DFT results

Task: estimate the mTASK result for TiPt2Se4Te2 (P-3m1).
Answer: density of states within about 0.2 eV of the Fermi level 0.234 states/eV per atom, spin polarisation near the Fermi level 75.12 % and largest spin moment on one atom 0.293 μB

Task: estimate the HSE06 result for MgYCu4 (F-43m).
Answer: density of states within about 0.2 eV of the Fermi level 0.367 states/eV per atom

Task: estimate the HISS result for tetragonal ScZrS (P4/nmm).
Answer: density of states within about 0.2 eV of the Fermi level 0.453 states/eV per atom

Task: estimate the MS1 result for tetragonal Ru2Ni3Ag (P4/mmm).
Answer: density of states within about 0.2 eV of the Fermi level 1.040 states/eV per atom

Task: estimate the HSE06 result for orthorhombic Ti3Ga5 (Pmmm).
Answer: density of states within about 0.2 eV of the Fermi level 0.375 states/eV per atom

Q: What does PBEsol give for rhombohedral Hf2BSe (R3m) (lattice parameters set to Hf2CSe values)?
A: The density of states within about 0.2 eV of the Fermi level is 0.427 states/eV per atom, the mean Fermi velocity is 4.376 10⁵ m/s, the Drude plasma energy (mean over directions) is 3.889 eV, the Drude plasma energy (in the basal plane) is 4.282 eV, the Drude plasma energy (along c) is 2.951 eV and the resistivity times mean free path, ρλ (mean over directions) is 15.15 10⁻¹⁶ Ω m².

Q: What does r2SCAN+SOC give for tetragonal BaZn2GeSn (I4mm)?
A: The density of states within about 0.2 eV of the Fermi level is 0.210 states/eV per atom.

Q: What does MS1 give for orthorhombic Sc2ZrSe4 (Cmmm)?
A: The density of states within about 0.2 eV of the Fermi level is 0.508 states/eV per atom.